## GaAl3P4 (Amm2, orthorhombic), neutral Al vacancy (V_Al) (site 2 of 2), supercell of 32 atoms
r²SCAN results
mean outward displacement of first-shell atoms from the defect site: 0.006 angstrom
largest atomic shift in the host crystal: 0.073 angstrom

## AuCu5Sn3Bi3 (P3m1), neutral Cu vacancy (site 4 of 5), 36-atom cell
r²SCAN results
mean outward displacement of first-shell atoms from the defect site: -0.059 angstrom
largest atomic shift in the host crystal: 0.078 angstrom

## BaIrGa6 (P4/mmm, tetragonal), neutral Ga on the Ir site (Ga_Ir), supercell of 32 atoms
r²SCAN results
mean outward displacement of first-shell atoms from the defect site: 0.117 angstrom
largest atomic shift in the host crystal: 0.117 angstrom

## Sn3GeSi2 (I-4m2, tetragonal), neutral Sn vacancy (V_Sn) (next to 2 Ge and 2 Si), supercell of 30 atoms
GGA-PBEsol results
mean outward displacement of first-shell atoms from the defect site: -0.573 angstrom
largest atomic shift in the host crystal: 0.727 angstrom